{"formula": "a C dangling bond (backed by three Si) near the interface of SiO2 on the polar faces of 4H-SiC", "case": "0.8 Å into the 4H-SiC from interface 2, the C face, (000-1), of 4H-SiC against SiO2, total charge +1, reaction: C-H + H on an anion → bare C + H2", "xc": "r²SCAN", "remark": "one path at one site in one model; the same calculation in HSE06 missed its lab check", "energy of the initial state relative to the neutral dangling bond alone, H2 in the gas and a hole at the valence edge of 4H-SiC [eV]": -2.75}
{"formula": "near-interface C dangling bond with three Si back-bonds at Al2O3/4H-SiC(0001)", "case": "1.0 Å into the 4H-SiC from interface 2, the C face, (000-1), of 4H-SiC against Al2O3, total charge +1, reaction: among the atoms of C-H + H in a bond of the channel, a step that breaks C-Si, C-H and Si-H and forms C-H, C-Si and O-Al", "xc": "HISS", "remark": "one path at one site in one model; the same calculation in HSE06 missed its lab check", "energy of the initial state relative to the neutral dangling bond alone, H2 in the gas and a hole at the valence edge of 4H-SiC [eV]": -2.46, "energy of the final state relative to the neutral dangling bond alone, H2 in the gas and a hole at the valence edge of 4H-SiC [eV]": -1.94}